First-principles data

Formula	Space group	Functional	Formation energy from the elements [eV per atom]
Ba2 Ir1	P6$_3$mc	PBEsol	0.0